Computed values

| crystal | symmetry | system | functional | remark | result |
|---|---|---|---|---|---|
| gaseous InHF2 | - | name: difluorohydridoindium | CCSD(T)//ωB97X-D3(BJ) | not checked against measurements | VIE 12.90 eV; adiabatic ionization energy (AIE) including structural rearrangement of the cation 8.92 eV; EA_vert 0.23 eV; EA (adiabatic) 1.50 eV; VDE (anion) 2.54 eV |
| the gas-phase dissociative electron attachment e⁻ + SnH2(tBu) → SnH(tBu)⁻ + H | - | - | r2SCAN-D4//ωB97X-D3(BJ) | not checked against measurements | thermochemical threshold at 0 K 0.90 eV |
| the gas-phase reaction Mo(cyclo[CH2CHCHCHCHCHCH])(CO)2 + SiF(OH)(OSiH3)2 → MoH(cyclo[CH2CHCHCHCHCHCH])(OSiF(OSiH3)2)(CO)2 | - | second reactant: a molecular model of a silanol beside a fluoride; surface modeled: silica | r2SCAN-D4//ωB97X-D3(BJ) | not checked against measurements | activation enthalpy at 298 K relative to the separated reactants on the singlet surface -33.5 kJ mol⁻¹ |
| rutile-phase TiO2 | - | (111) film strained 25% of the way to the lattice of SnO2, space group C2, the ideal rutile cell's axes a ≤ b | DFT-PBEsol | not checked against measurements; its symmetry isn't settled; undoped rutile TiO2 comes out much too soft | mean Ti polar displacement ⟨u_a⟩ 0.000 Å; average Ti polar off-centering along b 0.000 Å; mean polar off-centring of titanium along the c axis 0.000 Å; polarization estimated from nominal ionic charges 0.1 μC cm⁻² |
| Cu | Fm-3m | uniaxial strain ε_zz, z ⊥ (100), ε_xx = ε_yy = ε_xy = 0 | DFT-r2SCAN | past the first instability in r2SCAN | E_strain at tensile strain ε = 18% 170.2 meV per atom; E_strain at tensile strain ε = 21% 220.0 meV per atom; E_strain at tensile strain ε = 21.8% 232.6 meV per atom; E_strain at tensile strain ε = 22.5% 245.7 meV per atom; E_strain at tensile strain ε = 24% 272.4 meV per atom; E_strain at tensile strain ε = 27% 327.5 meV per atom |
| Pt | Fm-3m | sheared along [001] on (110), cell otherwise free to relax | DFT-PBEsol | the same calculation in r2SCAN missed its lab check; sensitive to the electronic smearing; in r2SCAN an instability sets in before the peak | ideal shear strength (ISS) taken as the first peak in true stress 7.99 GPa |
| Cu2O(100) with 5.6 bridging OH per nm² (a model of copper's native oxide) | - | reaction Zr(NMe2)4 → Zr(NMe2)3* + NMe2* (with further changes of bonds; Zr(NMe2)4 = tetrakis(dimethylamido)zirconium), 1.43 nm² cell | HSE06-D3(BJ)//r2SCAN+rVV10 | r2SCAN+rVV10 missed its lab check on barriers; crowded by its periodic images; the saddle may be that of another motion | apparent barrier (transition state vs. separated reactants) -0.92 eV |
| OH⁻-mediated Ga–O bond scission in the Ga2O3 model cluster Ga(OH)2(H2O)-OGa(OH)2(H2O) in water | - | 1 M etchant, +3 explicit H2O, hydrolytic cleavage | ωB97M-V/C-PCM//B3LYP-D4 | this method missed its lab check; the metal has fewer neighbors than in many solids, so may react far more easily than its film; the metal may hold too few waters; ωB97M-V's barriers on metals are below measured ones; forms with a further bridge, which can be much lower, were left out | Δ‡G at 25 °C (greatest increase from the reactants or any preceding local minimum) 25.5 kJ mol⁻¹; log10 k (Eyring, per bond, k in s⁻¹, 25 °C, 1 M etchant) 8.3 |